Simulation summary

tetragonal CsKCdF4 [I4mm] was studied in r²SCAN + SOC, where its valence-band spin-splitting energy equals 0.00 meV and its spin splitting of the conduction band equals 0.00 meV. Within r²SCAN + SOC, PbBiO(PO4) [P-1] is found to have a valence-band spin-splitting energy of 0.00 meV, a linear spin-splitting coefficient for holes of 0.00 eV Å, a spin splitting of the conduction band of 0.00 meV and a SOC-induced spin-splitting parameter α (conduction band) of 0.00 eV Å. trigonal InRhTeO6 [P-31c] was studied in r²SCAN + SOC, where its valence-band spin-splitting energy equals 0.00 meV, its linear spin-splitting coefficient for holes equals 0.00 eV Å, its spin splitting of the conduction band equals 0.00 meV and its SOC-induced spin-splitting parameter α (conduction band) equals 0.00 eV Å. triclinic C9H5N [P-1] was studied in r²SCAN + SOC, where its valence-band spin-splitting energy equals 0.00 meV, its linear spin-splitting coefficient for holes equals 0.00 eV Å, its spin splitting of the conduction band equals 0.00 meV and its SOC-induced spin-splitting parameter α (conduction band) equals 0.00 eV Å. Within r²SCAN + SOC, NaCaHCl2 [P4/nmm] is found to have a valence-band spin-splitting energy of 0.00 meV, a linear spin-splitting coefficient for holes of 0.00 eV Å, a spin splitting of the conduction band of 0.00 meV and a SOC-induced spin-splitting parameter α (conduction band) of 0.00 eV Å. orthorhombic CaReO4Cl·2H2O [Cmcm] was studied in r²SCAN + SOC, where its valence-band spin-splitting energy equals 0.00 meV, its linear spin-splitting coefficient for holes equals 0.00 eV Å, its spin splitting of the conduction band equals 0.00 meV and its SOC-induced spin-splitting parameter α (conduction band) equals 0.00 eV Å. Within r²SCAN + SOC, monoclinic Ba4SbAsI2 [P2/m] is found to have a valence-band spin-splitting energy of 0.00 meV, a linear spin-splitting coefficient for holes of 0.00 eV Å, a spin splitting of the conduction band of 0.00 meV and a SOC-induced spin-splitting parameter α (conduction band) of 0.00 eV Å. triclinic C18H20N8NiO2 [P-1] was studied in r²SCAN + SOC, where its valence-band spin-splitting energy equals 0.00 meV, its linear spin-splitting coefficient for holes equals 0.00 eV Å, its spin splitting of the conduction band equals 0.00 meV and its SOC-induced spin-splitting parameter α (conduction band) equals 0.00 eV Å. CsAlP2TeS6 [C2] was studied in r²SCAN + SOC, where its valence-band spin-splitting energy equals 89 meV, its linear spin-splitting coefficient for holes equals 0.35 eV Å and its spin splitting of the conduction band equals 18 meV. tetragonal Mg2ZnN2 [I4/mmm] was studied in r²SCAN + SOC, where its valence-band spin-splitting energy equals 0.00 meV, its linear spin-splitting coefficient for holes equals 0.00 eV Å, its spin splitting of the conduction band equals 0.00 meV and its SOC-induced spin-splitting parameter α (conduction band) equals 0.00 eV Å. Within r²SCAN + SOC, rhombohedral Rb4CdF6 [R-3c] is found to have a valence-band spin-splitting energy of 0.00 meV, a linear spin-splitting coefficient for holes of 0.00 eV Å, a spin splitting of the conduction band of 0.00 meV and a SOC-induced spin-splitting parameter α (conduction band) of 0.00 eV Å. Within r²SCAN + SOC, CsTlPdCl4 [Pmmm] is found to have a valence-band spin-splitting energy of 0.00 meV, a linear spin-splitting coefficient for holes of 0.00 eV Å, a spin splitting of the conduction band of 0.00 meV and a SOC-induced spin-splitting parameter α (conduction band) of 0.00 eV Å. KW2O5(AsO4) [P212121] was studied in r²SCAN + SOC, where its valence-band spin-splitting energy equals 0.00 meV and its spin splitting of the conduction band equals 0.00 meV. Ba2Mg2As2O [P63/mmc] was studied in r²SCAN + SOC, where its valence-band spin-splitting energy equals 0.00 meV, its linear spin-splitting coefficient for holes equals 0.00 eV Å, its spin splitting of the conduction band equals 0.00 meV and its SOC-induced spin-splitting parameter α (conduction band) equals 0.00 eV Å. rhombohedral K3(CO3)F [R-3c] was studied in r²SCAN + SOC, where its valence-band spin-splitting energy equals 0.00 meV, its linear spin-splitting coefficient for holes equals 0.00 eV Å, its spin splitting of the conduction band equals 0.00 meV and its SOC-induced spin-splitting parameter α (conduction band) equals 0.00 eV Å. Within r²SCAN + SOC, AgCuAl2O4 [P-6m2] is found to have a valence-band spin-splitting energy of 1 meV and a spin splitting of the conduction band of 0.00 meV.